{"formula": "hydroxylated monoclinic HfO2(-111), with 2.3 terminal OH and 2.3 bridging OH per nm²", "case": "surface Hf atom (bonded to 6 O, and to Cl of the adsorbate; 1.9 Å below the adsorbate-free surface's top heavy atom; one of 2 alike) beside intact adsorbed MoOCl4, coverage 0.76 per nm²", "xc": "HSE06 ΔSCF on r2SCAN+rVV10 geometries", "remark": "its lab check passed, but had no case like this; partly dissociated, with a bond stretched by over 18%; a bond of the surface opens; less sure for a transition metal in a compound", "binding energy offset of the hafnium 4f7/2 photoemission peak from the substrate's own peak [eV]": -0.06}